BaSrTi2O6 (BST50) [I4mm], +3.6% shear strain between [100] and [001] by GGA-PBEsol (remark: doubtful: the cells may differ in a second way, such as a distortion that only some of them made, so their differences needn't come from the stated change) → electron effective mass 0.64 electron masses
TiSiC2 [R3m] by GGA-PBEsol (remark: doubtful) → electron effective mass 0.75 electron masses
Cd3Br4Cl2 [P-1], -1.2% biaxial strain in the (100) plane by r2SCAN+D3(BJ) → electron effective mass 0.32 electron masses
Pb2ZrTiO6 (PZT 50/50) [Fm-3m] by GGA-PBEsol (remark: doubtful) → electron effective mass 0.71 electron masses
aluminum indium gallium oxide (AlIn2GaO6) [R3] by PBE+D3 → electron effective mass 0.23 electron masses
chalcopyrite silver gallium telluride by GGA-PBEsol (remark: doubtful: the gap is so narrow that the bands may be inverted) → electron effective mass 0.03 electron masses
magnesium cadmium calcium selenide (Mg2CdCaSe4) [Cm], +3% biaxial strain in the (001) plane, other dimensions held by GLLB-SC → electron effective mass 0.24 electron masses
GaAl2P2Sb [Imm2] by WC → electron effective mass 0.16 electron masses
Mg2Cd4Se3Te3 [P3m1], on the lattice of Mg2Zn4Se3Te3 by r²SCAN → electron effective mass 0.16 electron masses
Li12Ga4SO11 [Amm2] by GGA-PBEsol → electron effective mass 0.49 electron masses
Pb4HgSnTe6 [P-3m1] by LDA (remark: doubtful: the gap is so narrow that the bands may be inverted) → electron effective mass 0.14 electron masses
ZrSn3S8 [R-3m] by GLLB-SC → electron effective mass 0.44 electron masses
GeSi3O8 [P312] by GGA-PBE → electron effective mass 0.69 electron masses
HfZrO4 (HZO) [P-4m2], +3.38% shear strain between [110] and [001] by AM05 → electron effective mass 0.82 electron masses
Ta2O5 (tantalum pentoxide) [Pmmn], -1.5% uniaxial strain along [001] by GGA-PBE → electron effective mass 0.42 electron masses
SnSi2O6 [C222], at 3 GPa by GGA-PBEsol → electron effective mass 0.63 electron masses
Ca2Zn3Se2Te3 [R3m] by GGA-PBE → electron effective mass 0.14 electron masses
cubic BaTiO3 [Pm-3m] by GGA-PBEsol → electron effective mass 0.57 electron masses; vs observed: BaTiO3 (phase not stated): electron mass 10 m_e (smallest effective mass, slightly oxygen-deficient)
rubidium gold selenide (RbAuSe) [Cmcm] by GGA-PBE → electron effective mass 0.82 electron masses
perovskite potassium nickel trifluoride, +2.4% uniaxial strain along [110], other dimensions held by PBE+U (remark: doubtful) → electron effective mass 2.34 electron masses
barium lead tin oxide (BaPbSn2O6) [Amm2] by GGA-PBE → electron effective mass 0.24 electron masses
alpha-vanadium pentoxide [Pmmn], +3% biaxial strain in the (100) plane by r²SCAN → electron effective mass 3.05 electron masses
CsMgCl3 (cesium magnesium chloride) [R-3m] by PW91 → electron effective mass 0.42 electron masses
Cs2FCl [R-3m] by r²SCAN → electron effective mass 0.42 electron masses
HfZrI4Cl4 [P2] by PBE+D3(BJ) (remark: doubtful) → electron effective mass 2.48 electron masses
CsSrBr3 (cesium strontium bromide) [Pnma], +1% biaxial strain in the (001) plane by GGA-PBE → electron effective mass 0.36 electron masses
cesium thallium bromide (CsTlBr2) [P-3m1] by GGA-PBEsol → electron effective mass 0.37 electron masses
Cu2InGaO4 [P2/m], -2% uniaxial strain along [100] by revPBE+D3(BJ) (remark: doubtful: the gap is so narrow that the bands may be inverted) → electron effective mass 0.46 electron masses
potassium aluminum titanium oxide (KAlTi2O6) [P4/mmm] by GGA-PBE → electron effective mass 0.41 electron masses
La2ScAlO6 [R-3], -1.6% biaxial strain in the (0001) plane by GGA-PBEsol → electron effective mass 1.33 electron masses
InScO3 [R32] by LDA → electron effective mass 0.35 electron masses
sodium palladium carbide (Na2PdC2) [P-3m1], at 5 GPa by r²SCAN → electron effective mass 0.21 electron masses